## Al$_9$LaSr$_2$ (space group No. 166)
r2SCAN meta-GGA results
5d-projected electron count per La site in the occupied bands: 2.3
normalized first moment of the occupied La 5d projected density of states about E$_F$: -2.11 eV
4f-projected electron count per La site in the occupied bands: 0.2
normalized first moment of the occupied La 4f projected density of states about E$_F$: -1.36 eV
3p-projected electron count per Al site in the occupied bands: 2.3
normalized first moment of the occupied Al 3p projected density of states about E$_F$: -3.17 eV

## AuCoTe$_2$ (space group No. 166)
r2SCAN meta-GGA results
3d-projected electron count per Co site in the occupied bands: 7.9
normalized first moment of the occupied Co 3d projected density of states about E$_F$: -2.10 eV
5d-projected electron count per Au site in the occupied bands: 9.7
normalized first moment of the occupied Au 5d projected density of states about E$_F$: -3.89 eV
5s-projected electron count per Te site in the occupied bands: 1.8
normalized first moment of the occupied Te 5s projected density of states about E$_F$: -12.19 eV